Computed values

| Formula | Symmetry | System | Theory | Remark | Result |
|---|---|---|---|---|---|
| orthorhombic AlB₃N₄ | Amm2, no. 38 | - | DFT-r2SCAN | doubtful | direction-averaged hole mass mh (harmonic mean) 1.341 m_e |
| monoclinic ordered Mg₀.₂Zn₀.₈O | Cm, no. 8 | -1.2% biaxial strain in the (100) plane | DFT-PBE | doubtful: the differences between the cells may be largely numerical noise or rounding | direction-averaged hole mass mh (harmonic mean) 0.546 m_e |
| monoclinic ScAl₃O₆ | Cm, no. 8 | - | DFT-PBEsol | - | direction-averaged hole mass mh (harmonic mean) 0.789 m_e |
| tetragonal LaLuAl₂O₆ | I4̄2m, no. 121 | +2% uniaxial strain along [110] | DFT-PBE | doubtful | direction-averaged hole mass mh (harmonic mean) 3.048 m_e |
| ZrNBr | - | sheet, -1% biaxial strain in its plane | DFT (LDA) | - | direction-averaged hole mass mh (harmonic mean) 1.719 m_e; elastic strain energy 2.912 meV per atom; mean in-plane 2D stress (positive = tensile) -2.566 N/m |
| LiNbO3 | C2/m | - | DFT (LDA) | doubtful | direction-averaged hole mass mh (harmonic mean) 1.377 m_e |
| monoclinic CuGaW₂O₈ | C2/c, no. 15 | +2% biaxial strain in the (100) plane | DFT-r2SCAN | doubtful | direction-averaged hole mass mh (harmonic mean) 2.732 m_e |
| Sr2TiSnO6 | Fm-3m | - | mBJ | doubtful | direction-averaged hole mass mh (harmonic mean) 1.341 m_e |
| trigonal In₂GaAl₃P₆ | P3m1, no. 156 | - | DFT-PBE | - | direction-averaged hole mass mh (harmonic mean) 0.319 m_e; isotropic shear modulus μ (Hill approximation) 40.03 GPa; isotropic Young's modulus in the Voigt–Reuss–Hill (VRH) scheme 101.4 GPa; elastic tensor component C11 129.6 GPa; elastic tensor component C12 48.57 GPa |
| hexagonal BN | - | - | DFT (LDA) | doubtful | direction-averaged hole mass mh (harmonic mean) 0.912 m_e |
| cubic GeCO₄ | F4̄3m, no. 216 | - | MS2 | doubtful | direction-averaged hole mass mh (harmonic mean) 1.964 m_e |
| Ge3Si3N8 | Pm | +4.5% shear strain between [100] and [010] | DFT (LDA) | - | direction-averaged hole mass mh (harmonic mean) 1.211 m_e |